First-principles data

At the r2SCAN+U level, FeAs2O4 (P42/mbc) shows an avg. Bader vol. (Fe) of 9.2 Å^3, an avg. Bader vol. (As) of 19.5 Å^3 and an avg. Bader vol. (O) of 13.5 Å^3.
According to r²SCAN, BeAlSiO4(OH) (P21/c) has an avg. Bader vol. (Be) of 1.4 Å^3, an avg. Bader vol. (Al) of 3.2 Å^3, an avg. Bader vol. (H) of 2.3 Å^3, an avg. Bader vol. (Si) of 2.7 Å^3 and an avg. Bader vol. (O) of 13.7 Å^3.
According to r²SCAN, tetragonal Sn$_4$InAg$_3$Sr$_2$ (P$\bar{4}$m2) has an avg. Bader vol. (Sr) of 21.0 Å^3, an avg. Bader vol. (Ag) of 25.0 Å^3, an avg. Bader vol. (In) of 25.2 Å^3 and an avg. Bader vol. (Sn) of 29.8 Å^3.
At the r²SCAN level, orthorhombic FeHf$_3$Sc$_3$Te$_2$ (Amm2) shows an avg. Bader vol. (Sc) of 12.8 Å^3, an avg. Bader vol. (Hf) of 20.8 Å^3, an avg. Bader vol. (Fe) of 23.5 Å^3 and an avg. Bader vol. (Te) of 33.4 Å^3.
At the r2SCAN+rVV10 level, Sb4(P2Se6)3 (P21/c) shows an avg. Bader vol. (Sb) of 23.4 Å^3, an avg. Bader vol. (P) of 14.7 Å^3 and an avg. Bader vol. (Se) of 31.4 Å^3.
According to r2SCAN+rVV10, TlGaOSe (Pca21) has an avg. Bader vol. (Tl) of 29.7 Å^3, an avg. Bader vol. (Ga) of 10.7 Å^3, an avg. Bader vol. (O) of 15.6 Å^3 and an avg. Bader vol. (Se) of 31.9 Å^3.
According to r²SCAN, tetragonal Pt$_{14}$MnCr (P4/mmm) has an avg. Bader vol. (Cr) of 9.3 Å^3, an avg. Bader vol. (Mn) of 9.4 Å^3 and an avg. Bader vol. (Pt) of 15.9 Å^3.
According to r²SCAN, orthorhombic CoCa$_2$B$_{10}$ (Pbam) has an avg. Bader vol. (Ca) of 12.2 Å^3, an avg. Bader vol. (Co) of 11.3 Å^3 and an avg. Bader vol. (B) of 9.4 Å^3.